Task: estimate the CCSD(T) with measured sublimation enthalpies result for solid molybdenum formation via MoBr4(g) + 4/3 NH3(g) → Mo(s) + 2/3 N2(g) + 4 HBr(g).
Answer: reaction enthalpy at 298 K 0.48 eV

Task: estimate the rev-vdW-DF2//r2SCAN+rVV10 result for the reaction Mn* + 2 Cl* + pyridine(g) → Mn vacancy + MnCl2(py)(g) (py = pyridine) at a top Mn atom (originally bonded to 5 Cl) on MnCl2(10-14) (periodic surface cell, 1.58 nm² in area) (remark: not checked against measurements).
Answer: overall reaction energy per atom removed 1.14 eV

Q: What does rev-vdW-DF2 give for the reaction Al(iPr-amd)(C2H5)2* → Al(iPr-amd)(C2H5)* + C2H5* on Al/Co-terminated CoAl(110) (iPr-amd: N,N'-diisopropylacetamidinate) (remark: this method puts whole depositions too far uphill)?
A: The reaction energy (each species adsorbed separately) is -0.84 eV.

Task: estimate the r2SCAN+rVV10//rev-vdW-DF2 result for the reaction CHC* → C2* + H* on Pt(111) (remark: not checked against measurements).
Answer: reaction energy (each species adsorbed separately) 0.73 eV